DFT results

A neutral P vacancy in Na4Ag2PSb (Amm2) (32-atom cell, from the pure elements) was studied in DFT (PBEsol), where its formation energy equals 2.0 eV.